DFT results

formula & space group & theory & result \\
\hline
ScPdAl & Pnma, #62 & r2SCAN & avg. Bader charge (Sc) 1.58 e; avg. Bader charge (Pd) -2.80 e; avg. Bader charge (Al) 1.22 e \\
K$_{3}$Pr$_{2}$HoS$_{6}$ & C2/m, #12 & r2SCAN+rVV10 & avg. Bader charge (K) 0.81 e; avg. Bader charge (Pr) 1.97 e; avg. Bader charge (Ho) 1.98 e; avg. Bader charge (S) -1.39 e \\
K$_{3}$Sm$_{3}$HfS$_{8}$ & R-3m, #166 & r2SCAN+rVV10 & avg. Bader charge (K) 0.82 e; avg. Bader charge (Sm) 1.95 e; avg. Bader charge (Hf) 2.29 e; avg. Bader charge (S) -1.32 e \\
MgZr4Rh5 & P4/mmm & r2SCAN & avg. Bader charge (Mg) 1.57 e; avg. Bader charge (Zr) 1.60 e; avg. Bader charge (Rh) -1.59 e \\
Ba3Cu2Al7 & R-3m & r2SCAN & avg. Bader charge (Ba) 1.03 e; avg. Bader charge (Cu) -1.51 e; avg. Bader charge (Al) -0.01 e \\
NaSr$_{3}$TaO$_{6}$ & R-3c, #167 & r2SCAN & avg. Bader charge (Na) 0.86 e; avg. Bader charge (Sr) 1.59 e; avg. Bader charge (Ta) 2.92 e; avg. Bader charge (O) -1.43 e \\
Pd$_{6}$PtAu$_{3}$ & Pbam, #55 & r2SCAN & avg. Bader charge (Pd) 0.06 e; avg. Bader charge (Pt) -0.12 e; avg. Bader charge (Au) -0.08 e \\
CaPtAl$_{2}$ & Cmcm, #63 & r2SCAN & avg. Bader charge (Ca) 1.38 e; avg. Bader charge (Pt) -3.87 e; avg. Bader charge (Al) 1.24 e \\
Rb$_{2}$PuO$_{5}$ & P4/mmm, #123 & r2SCAN & avg. Bader charge (Rb) 0.90 e; avg. Bader charge (Pu) 2.74 e; avg. Bader charge (O) -0.91 e \\
CsNaTl2Br8 & I-4 & r2SCAN+rVV10 & avg. Bader charge (Cs) 0.84 e; avg. Bader charge (Na) 0.91 e; avg. Bader charge (Tl) 1.12 e; avg. Bader charge (Br) -0.50 e \\
FeNbF$_{6}$ & P-1, #2 & r2SCAN+U & avg. Bader charge (Fe) 1.65 e; avg. Bader charge (Nb) 2.75 e; avg. Bader charge (F) -0.73 e \\
Y3AgGa12 & P4/mmm & r2SCAN & avg. Bader charge (Y) 1.51 e; avg. Bader charge (Ag) -0.24 e; avg. Bader charge (Ga) -0.36 e \\
Rh₂ErGe₂ & No. 139 & r2SCAN & avg. Bader charge (Er) 1.71 e; avg. Bader charge (Rh) -0.69 e; avg. Bader charge (Ge) -0.16 e \\
SrMgZn$_{3}$ & P4$_{2}$/mmc, #131 & r2SCAN & avg. Bader charge (Sr) 1.34 e; avg. Bader charge (Mg) 1.33 e; avg. Bader charge (Zn) -0.89 e \\
Fe2CoGe & F-43m & r2SCAN & avg. Bader charge (Fe) 0.18 e; avg. Bader charge (Co) -0.18 e; avg. Bader charge (Ge) -0.17 e \\
Au$_{3}$In$_{4}$ & C2/m, #12 & r2SCAN & avg. Bader charge (Au) -0.87 e; avg. Bader charge (In) 0.65 e \\